r2SCAN+U run on Cu2ZnO3 (space group Pmmn) finished: E_f = -1.1 eV per atom
r2SCAN+rVV10 run on LiBrF6 (space group C2/m) finished: E_f = -1.5 eV per atom
r2SCAN run on lithium orthoantimonate (space group P2/c) finished: E_f = -2.0 eV per atom
r2SCAN run on ordered ScPtIn0.5Ga1.5 (space group Cm) finished: E_f = -0.9 eV per atom
r2SCAN run on La8Co3Pt2 (space group C2/m) finished: E_f = -0.3 eV per atom
r2SCAN+rVV10 run on C11H9ClN4OS2 (space group P-1) finished: E_f = 0.0 eV per atom
r2SCAN run on Sr2IrAgC (space group P4/mmm) finished: E_f = -0.3 eV per atom
r2SCAN run on ScZr2Ag6 (space group R-3m) finished: E_f = -0.1 eV per atom
r2SCAN run on Sr2PdPuO6 (space group R-3) finished: E_f = -2.5 eV per atom
r2SCAN run on Sr2Au3Zn4Bi (space group P-4m2) finished: E_f = -0.5 eV per atom
r2SCAN+rVV10 run on CsRb4CuP2 (space group P63/mmc) finished: E_f = -0.4 eV per atom
r2SCAN+rVV10 run on KPbBiCl6 (space group P-31c) finished: E_f = -1.5 eV per atom
r2SCAN run on M-fergusonite samarium orthotantalate finished: E_f = -3.5 eV per atom
r2SCAN+rVV10 run on KYGeSe4 (space group P21) finished: E_f = -1.3 eV per atom
r2SCAN+rVV10 run on Ag3HfBr8 (space group C222) finished: E_f = -0.9 eV per atom
r2SCAN+U run on FrMn2P6O18 (space group C2/m) finished: E_f = -2.4 eV per atom